crystal & symmetry & case & functional & remark & result \\
\hline
ZrMoS4 & Pm & +3% biaxial strain in the (001) plane & HSE06+D3(BJ) & - & near-Fermi-level density of states (DOS, window half-width ≈ 0.2 eV) 0.222 states/eV per atom; strain energy 23.54 meV atom⁻¹; mean in-plane stress σ∥ (positive = tensile) 6.563 GPa \\
cubic In-Ga compound In3Ga & Pm-3m & cell parameters taken from Mg3Ga & PBEsol & - & near-Fermi-level density of states (DOS, window half-width ≈ 0.2 eV) 0.444 states/eV per atom; Fermi velocity averaged over the Fermi surface 11.73 10⁵ m/s \\
tetragonal Ca3AlN3 (calcium aluminum nitride) & P4/mmm & under uniaxial strain of +1% in the [001] direction & PBEsol & - & near-Fermi-level density of states (DOS, window half-width ≈ 0.2 eV) 0.375 states/eV per atom; strain energy 0.589 meV atom⁻¹; axial stress under uniaxial loading (tensile positive) 1.158 GPa \\
rhombohedral Ba-Ir compound BaIr & R-3m & at p = 4 GPa & PBEsol & - & near-Fermi-level density of states (DOS, window half-width ≈ 0.2 eV) 0.888 states/eV per atom; Fermi velocity averaged over the Fermi surface 2.732 10⁵ m/s; maximum site-projected spin moment 0.000 μB \\
hexagonal ScTaB4 (scandium tantalum boride) & P6/mmm & - & HSE06 & - & near-Fermi-level density of states (DOS, window half-width ≈ 0.2 eV) 0.119 states/eV per atom \\
hexagonal VFeSb (vanadium iron antimonide) & P63/mmc & under uniaxial strain of +3% in the [1-100] direction & HISS & - & near-Fermi-level density of states (DOS, window half-width ≈ 0.2 eV) 0.370 states/eV per atom \\
TiNiAl2 & Cmcm & - & r2SCAN & doubtful: the average over energy may be far from the value at the Fermi level itself, and can even change the other way & near-Fermi-level density of states (DOS, window half-width ≈ 0.2 eV) 0.518 states/eV per atom \\
tetragonal Zr4CN & I-4m2 & cell parameters taken from Ti4CN & r2SCAN & - & near-Fermi-level density of states (DOS, window half-width ≈ 0.2 eV) 0.400 states/eV per atom; isotropically averaged Drude plasma energy 4.899 eV; in-plane Drude plasma frequency 5.038 eV; Drude plasma frequency for light polarized along c 4.608 eV; direction-averaged ρλ 11.58 10⁻¹⁶ Ω m²; ρ0λ within the basal plane 10.37 10⁻¹⁶ Ω m² \\
V2Rh & Fd-3m & - & HSE06 & - & near-Fermi-level density of states (DOS, window half-width ≈ 0.2 eV) 0.436 states/eV per atom; Voigt–Reuss–Hill shear modulus 85.51 GPa; VRH Young's modulus 228.8 GPa; elastic stiffness coefficient c11 304.2 GPa; elastic stiffness coefficient c12 200.3 GPa; elastic stiffness coefficient c44 119.4 GPa \\
trigonal HfPbS3Te & P3m1 & cell parameters taken from HfSnS3Te & r2SCAN+rVV10 & - & near-Fermi-level density of states (DOS, window half-width ≈ 0.2 eV) 0.469 states/eV per atom \\
MgAlB4 & Immm & - & PBEsol+D3 & - & near-Fermi-level density of states (DOS, window half-width ≈ 0.2 eV) 0.131 states/eV per atom \\
orthorhombic Pt-Co compound PtCo2 & Cmcm & - & rev-vdW-DF2 & - & near-Fermi-level density of states (DOS, window half-width ≈ 0.2 eV) 1.041 states/eV per atom; spin polarization near the Fermi level -68.91 %; maximum site-projected spin moment 1.766 μB \\